With r²SCAN on HSE06 geometries, we obtain for the Ga(In)-Zn(In) associate in bixbyite diindium trioxide (charge 0, spin 1/2, on the In site with 6 O at a mean 2.18 Å and the In site with 6 O at a mean 2.19 Å, about C1 symmetry, nucleus: In with 6 O at 2.13 to 2.21 Å, 2.21 Å from the atom with the most spin) (remark: a lower, rearranged state exists; the isotropic part lacks core polarization) an isotropic ¹¹⁵In hyperfine coupling a of -107 MHz and an axial ¹¹⁵In hyperfine coupling b (A∥ = a + 2b) of -3.08 MHz.